Calculated properties

DFT-r2SCAN gives IrPb [Cmcm] a reflectance at 589 nm of 55.82 %, a refractive index at 589 nm of 2.689, an extinction coefficient at 589 nm of 3.277, a refractive index at 193 nm of 1.226 and an extinction coefficient at 193 nm of 2.202.

DFT-PBEsol gives triclinic ordered Ir2Te1.25S1.75 [#1] (+1.2% equibiaxial strain in (001)) a reflectance at 589 nm of 49.49 %, a refractive index at 589 nm of 4.214, an extinction coefficient at 589 nm of 2.488, a refractive index at 193 nm of 1.778 and an extinction coefficient at 193 nm of 2.115.

DFT-PBEsol gives tetragonal AuRuTi4 [#123] (+1.2% [001] uniaxial strain) a reflectance at 589 nm of 62.05 %, a refractive index at 589 nm of 3.709, an extinction coefficient at 589 nm of 4.113, a refractive index at 193 nm of 1.158 and an extinction coefficient at 193 nm of 2.417.

DFT (LDA) gives tetragonal Al2Co3Ta [#123] a reflectance at 589 nm of 54.51 %, a refractive index at 589 nm of 3.147, an extinction coefficient at 589 nm of 3.237, a refractive index at 193 nm of 1.749 and an extinction coefficient at 193 nm of 2.387.

SG4 predicts that monoclinic BiSn2AsSe2S3 [#8] has a reflectance at 589 nm of 56.26 %, a refractive index at 589 nm of 3.727, a refractive index at 193 nm of 1.167 and an extinction coefficient at 193 nm of 1.738.

DFT-PBEsol predicts that hexagonal HfAl2CdO6 [#187] (with the lattice vectors of CdGa2HfO6) has a reflectance at 589 nm of 11.10 %, a refractive index at 589 nm of 1.972, an extinction coefficient at 589 nm of 0.200, a refractive index at 193 nm of 1.936 and an extinction coefficient at 193 nm of 0.791.

DFT-PBEsol gives MgPd3Cu2 [P-3m1] (+4.5% biaxial strain in the (10-10) plane, other dimensions held) a reflectance at 589 nm of 61.35 %, a refractive index at 589 nm of 2.157, an extinction coefficient at 589 nm of 3.515, a refractive index at 193 nm of 1.103 and an extinction coefficient at 193 nm of 1.288.

DFT-PBEsol gives Cu3S2Se [P-4m2] a reflectance at 589 nm of 83.26 %, a refractive index at 589 nm of 0.241, an extinction coefficient at 589 nm of 2.051, a refractive index at 193 nm of 1.846 and an extinction coefficient at 193 nm of 1.703.